CO on OH/H-terminated Si(100)-(2×1), one of each per dimer, with the OH groups all on one side of the dimer row, undissociated, 0.85 molecules/nm² by CCSD(T)-corrected RPA+rSE//r2SCAN+rVV10 (remark: not checked against measurements; at best metastable, as a reacted form is lower in r2SCAN+rVV10) => adsorption energy (negative if bound) -0.19 eV
aniline adsorbed on fluorinated monoclinic HfO2(001), with 7.6 bridging F per nm², undissociated, 0.95 molecules/nm² by rev-vdW-DF2//r2SCAN+rVV10 (remark: not checked against measurements; one of several forms of this termination; the surface is metastable, as it has a lower form) => adsorption energy (negative if bound) -1.40 eV
InMe3 adsorbed on fluorinated monoclinic ZrO2(-111), with 18.0 F per nm², coverage 0.75 per nm², intact by HSE06-D3//r2SCAN+rVV10 (remark: not checked against measurements; partly dissociated, with a bond stretched by over 18%; the surface is metastable, as it has a lower form; at best metastable, as a reacted form is lower in r2SCAN+rVV10; a bond of the surface opens) => adsorption energy (negative if bound) -0.92 eV
O₃ on alpha-cristobalite SiO₂(101) bearing 4.9 surface F per nm², undissociated, 0.61 molecules/nm² by r2SCAN+rVV10 (remark: not checked against measurements) => adsorption energy (negative if bound) -0.29 eV